Crystal	Space group	Case	Functional	Remark	Total spin moment m$_{s}$ of the cell [Bohr magnetons]	Maximum atom-resolved spin moment [Bohr magnetons]
As$_{3}$BGaIn	No. 44	$\mathrm{Cd_{In}}$ center, 1 in 5	r²SCAN	doubtful	0.481	0.058
gallium oxide	No. 206	neutral $\mathrm{V_{Ga}}$ center (site 1 of 2), 40-atom cell	GGA-PBEsol	-	3.001	0.425
ordered SnGe$_{1.5}$Si$_{0.5}$N$_{4}$	No. 44	neutral $\mathrm{V_{Sn}}$ center, 28-atom cell	BEEF-vdW	-	4	0.495
gadolinium aluminate	No. 74	neutral $\mathrm{V_{Al}}$ center, 40-atom cell	GGA-PBEsol	-	53	6.848
HgS$_{6}$Zn$_{5}$	No. 156	$\mathrm{P_{S}}$ center (site 5 of 6), 1 in 24	HSE	doubtful	0.000	0.000
lutetium pyrosilicate	No. 11	$\mathrm{N_{O}}$ center (site 5 of 5), 1 in 28	r²SCAN	-	1	0.591
sodium gadolinium sulfide	No. 166	neutral $\mathrm{Na_{i}}$ center, 28-atom cell	GGA-PBEsol	doubtful	48.71	6.727
La$_{6}$O$_{12}$Ta	No. 148	neutral $\mathrm{Cu_{i}}$ center, 38-atom cell	HSE	-	1	0.632